Calculated properties

Crystal	Symmetry	System	Method	Remark	Result
amorphous In-Ga-O with In:Ga = 1:5	-	O atom (bonded to 4 Ga; to 3 Ga without the defect; 3.64 Å from the defect) at an O vacancy holding one H (charge -1; as H on metal; the missing O was bonded to 3 Ga; nearest metals Ga at 1.9 Å, Ga at 2.1 Å, Ga at 2.2 Å, Ga at 3.2 Å and Ga at 3.3 Å)	r²SCAN	such values missed their lab check; a learned potential made the glass; metals trap two of the electrons, and in HSE06 such forms are almost never as stable as charge +1; the sign means little, as η is near 1	C_Q (e²qQ/h) of ¹⁷O -1.76 MHz; EFG asymmetry parameter η 0.91
a shorted capacitor of polar (Pca21) Hf0.5Zr0.5O2 (001) between RuAl(110) electrodes	-	8 cation planes thick, ordered alloy, CsCl-type RuAl strained to fit the film, abrupt single-domain model, polarization counted from cubic fluorite, with 1/2 F added for each outermost cation at its top interface, polarized away from the top interface, at the interface that the polarization points toward	r2SCAN+rVV10	not checked against measurements; the film reconstructed here	N$_{contacts}$/A for O(film)–Al(electrode) 5.0 per nm²; closest O(film)···Al(electrode) contact 1.83 angstrom; average O(film)–Al(electrode) bond length 1.91 angstrom; N$_{contacts}$/A for O(film)–Ru(electrode) 6.3 per nm²; closest O(film)···Ru(electrode) contact 2.17 angstrom; average O(film)–Ru(electrode) bond length 2.30 angstrom
amorphous In-Zn oxide (In:Zn = 5:1)	-	In atom (bonded to 6 O; 2.71 Å from the defect) at interstitial H (charge +1; as a hydroxyl; nearest metals Zn at 2.4 Å, In at 2.6 Å, In at 2.7 Å, In at 3.0 Å and In at 3.1 Å)	r²SCAN	such values missed their lab check, which had only other elements; a learned potential made the glass	¹¹⁵In quadrupolar coupling constant C_Q 193 MHz; EFG asymmetry parameter η 0.36
2H-MoTe$_2$	P6$_3$/mmc, hexagonal	nickel substitutional on molybdenum	r2SCAN+rVV10	this charge state isn't settled	Bader charge on Ni for defect charge state q = 0 0.07 e; Bader charge on Ni for defect charge state q = -1 0.06 e; Bader charge on Ni for defect charge state q = -2 0.04 e
alpha-quartz SiO2	P3221	Ga on Si's site next to S on O's site, in its lowest form at each charge	HSE06	the supercell may bias an open shell's anisotropy; not checked against measurements	hydrostatic strain-induced shift in formation energy for charge state q = 0 at ΔV/V = -1.5% 71 meV; hydrostatic strain-induced shift in formation energy for charge state q = 0 at ΔV/V = +1.5% -66 meV; ΔE$_{form}$ (-2% biaxial strain, (001) plane, q = 0) 196 meV; ΔE$_{form}$ (+2% biaxial strain, (001) plane, q = 0) -168 meV; strain-induced shift in formation energy for the lowest-energy defect orientation, uniaxial stress along [100], -1% strain, q = 0 11 meV; strain-induced shift in formation energy for the lowest-energy defect orientation, uniaxial stress along [100], +1% strain, q = 0 -78 meV
isolated In atom on 2×1-reconstructed Ge(100) with each dimer atom capped by one H	-	-	rev-vdW-DF2	the same calculation in r2SCAN+rVV10 missed its lab check on metal adatoms	adsorption energy relative to the free atom (negative = bound) -1.314 eV
the aqueous cleavage of the Si-Si bond of SiF3-SiH2CH3 (a cluster model of carbon-doped silicon) by water	-	3 further explicit waters, in pure water, a second alternative to the lowest path found, associative path	r2SCAN-D4/SMD//B3LYP-D4	this method missed its lab check; a structure keeps a stray imaginary mode	overall free-energy barrier ΔG‡ (25 °C, largest climb from the reactants or any earlier minimum) 112.9 kJ/mol
AlN(0001) with 0.75 ML NH$_2$ and 0.25 ML NH$_3$ together capping every top Al atom	-	F atom (in ClF, which has no bond to the surface; bonded to Cl) of reacted ClF3 (split into ClF2 (with no bond to the surface) and F (on H)), coverage 1.00 per nm²	HSE06 ΔSCF on r2SCAN+rVV10 geometries	its lab check passed, but had no case like this; the slab has an unscreened polarization field; the slab's own field lowers the top's lines by roughly 0.55 eV against the substrate's; other products may be lower; less sure, as electrons probably drifted into a level that the hole pulls down	binding energy E$_b$ of the fluorine 1s level with respect to the vacuum level of the surface without adsorbates (calibrated to one measured line) 687.99 eV
θ-Al2O3	C2/m	Fe migration by the vacancy mechanism, path: the lowest for long-range travel along one line, on Al's site, paired with a vacancy of Al, charge -3	r²SCAN	a rival form or path lies close; not checked against measurements	migration volume (positive if pressure raises the barrier) -2.4 Å^3
InGaZnO$_4$ (amorphous)	-	reaction In-O + HBr → In-Br + H-O of one molecule with one In-O bond, lowest found in a search over such bonds	r2SCAN on r2SCAN+rVV10 geometries	the same calculation in r2SCAN+rVV10 missed its lab check on reaction energies; a learned potential made the glass; the search is unsure in glasses with a metal; includes a lasting rearrangement of the glass	ΔE$_r$ with respect to the isolated gas molecule and the empty glass host (exothermic if < 0) 0.07 eV
hydroxyl-covered monoclinic HfO$_2$(-111) with OH densities of 2.3 nm⁻² (terminal) and 2.3 nm⁻² (bridging)	-	surface Hf atom (bonded to 6 O, and to O of the adsorbate; 1.5 Å below the adsorbate-free surface's top heavy atom) beside the adsorbed product of the step O-ZnEt* + H2O → O-Zn(OH)* + C2H6 (earlier: ZnEt2 binds at O-H and loses Et as C2H6), coverage 0.76 per nm²	PBEsol ΔSCF on r2SCAN+rVV10 geometries	its lab check passed, but had no case like this; the product may have lower forms; less sure for a transition metal in a compound	XPS chemical shift of Hf 4f7/2 from the substrate component 0.13 eV
surface reaction AlH$_3$Cl* → AlH$_3$* + Cl* over θ-CuAl$_2$(101) (Al/Cu termination)	-	-	rev-vdW-DF2	-	breaking Al-Cl bond distance at the TS 3.05 angstrom; magnitude of the imaginary vibrational wavenumber at the saddle point, slab kept rigid 59 cm^-1; net charge on the adsorbate at the saddle point (Bader partitioning) -0.89 e; ΔE$_{ZPE}$‡ for the forward reaction -0.01 eV
single chlorine adatom on a bare GaN(10-10) surface	-	-	transition-state theory on rev-vdW-DF2 with r2SCAN+rVV10's prefactor	the same calculation in r2SCAN+rVV10 missed its lab check on barriers	single-path hopping rate in the second most favorable direction at 25 °C 1.9e-10 s⁻¹; single-path hopping rate in the second most favorable direction at 100 °C 6.2e-06 s⁻¹; single-path hopping rate in the second most favorable direction at 250 °C 0.86 s⁻¹; single-path hopping rate in the second most favorable direction at 400 °C 610 s⁻¹
clean Rh(111)	-	band of the symmetric Co-C stretch of CH bonded to two C and Co (one mode per cell) at the reacting site after the step CoCp(CO)2 → Co(C5H5)(CO)* + CO*, 1.0 nm² cell	rev-vdW-DF2	the product may have lower forms	average length of the bonds undergoing the stretching vibration 2.069 angstrom
gaseous ZnO	-	name: zinc monoxide	binary-encounter-Bethe (BEB) theory on G0W0 levels//ωB97X-D3(BJ)	not checked against measurements; spin-contaminated	electron-impact TICS at 70 eV 4.92 Å²; electron-impact TICS at 100 eV 5.02 Å²; electron-impact TICS at 200 eV 4.49 Å²; electron-impact TICS at 500 eV 3.07 Å²; electron-impact TICS at 1000 eV 2.02 Å²
Ir growth on Ir(111) by thermal ALD with (EtCp)Ir(cod)–O$_2$–CH$_3$OH cycles	-	doses: 10 Pa for 2 s then 100 Pa for 10 s then 100 Pa for 10 s, with 5 s purges, cod: 1,5-cyclooctadiene	a mean-field microkinetic model on r2SCAN+rVV10//rev-vdW-DF2 (worse than guessing on published processes)	this model missed its lab check; the model has no sink for the precursor's carbon, so any that stays limits growth; no growth of Ir; that may be false, as this functional puts deposition too far uphill	net growth per cycle (GPC) of Ir at 400 °C 0.00 atoms/nm²